Calculated properties

formula, space group, system, method, unit cell dimension a [Å], length of lattice vector c [Å], volumetric mass density [g/cm^3], mean nearest-neighbor separation [Å], smallest first-neighbour distance of lanthanum [Å], d_max from La to its first coordination shell [Å]
NaLaHfSnO6, "I-4, tetragonal", -1.6% uniaxial strain along [110], r2SCAN meta-GGA, 5.607, 8.216, 7.139, 2.141, 2.461, 2.462